Q: What does GGA-PBE give for Pt3PdGe2Si2 (Pm)?
A: The density of states within about 0.2 eV of the Fermi energy is 0.249 states/eV per atom.

Q: What does AM05 give for Ta2CrN3 (P-6m2) (at 4 GPa)?
A: The density of states within about 0.2 eV of the Fermi energy is 0.437 states/eV per atom.

Task: estimate the GGA-PBE result for MnFeCoPd (Amm2) (+3% equibiaxial strain in (001)).
Answer: density of states within about 0.2 eV of the Fermi energy 0.839 states/eV per atom, spin polarisation near the Fermi level -60.16 %, largest local magnetic moment (spin contribution) 3.625 μ_B, ΔE vs. the undeformed cell 18.73 meV atom⁻¹ and average of the two in-plane principal stresses (tension taken as positive) 7.048 GPa

Task: estimate the r²SCAN result for Ag5NiSn2 (Pmm2).
Answer: density of states within about 0.2 eV of the Fermi energy 0.339 states/eV per atom

Task: estimate the LDA result for CoAl2 (P-3m1).
Answer: density of states within about 0.2 eV of the Fermi energy 0.648 states/eV per atom, spin polarisation near the Fermi level 0.47 % and largest local magnetic moment (spin contribution) 0.240 μ_B

Task: estimate the WC+SOC result for LiAlPtSn (F-43m).
Answer: density of states within about 0.2 eV of the Fermi energy 0.241 states/eV per atom and average electron speed at the Fermi level 6.744 10⁵ m/s

Task: estimate the LDA result for NiAs-type MoN (P63/mmc) (+2% uniaxial strain along [1-100]).
Answer: density of states within about 0.2 eV of the Fermi energy 0.461 states/eV per atom, average electron speed at the Fermi level 6.950 10⁵ m/s, ΔE vs. the undeformed cell 5.758 meV atom⁻¹ and uniaxial stress (+ tensile, − compressive) 10.09 GPa

Q: What does r²SCAN+D3(BJ)-ATM give for KCd4As3 (R-3m)?
A: The density of states within about 0.2 eV of the Fermi energy is 0.029 states/eV per atom.

Q: What does LDA give for MoPt2Se6 (P-3m1) (remark: doubtful)?
A: The density of states within about 0.2 eV of the Fermi energy is 0.267 states/eV per atom.

Q: What does r²SCAN give for Nb3WC2 (Cm) (under uniaxial strain of +0.5% in the [001] direction)?
A: The density of states within about 0.2 eV of the Fermi energy is 0.391 states/eV per atom, the ΔE vs. the undeformed cell is 0.368 meV atom⁻¹ and the uniaxial stress (+ tensile, − compressive) is 1.861 GPa.

Q: What does GGA-PBE give for Nb2CN (R-3m) (+2% equibiaxial strain in (10-10))?
A: The density of states within about 0.2 eV of the Fermi energy is 0.320 states/eV per atom and the average electron speed at the Fermi level is 7.042 10⁵ m/s.

Q: What does GGA-PBE give for PdAs2O6 (P-31m) (using the NiAs2O6 cell parameters)?
A: The density of states within about 0.2 eV of the Fermi energy is 0.409 states/eV per atom.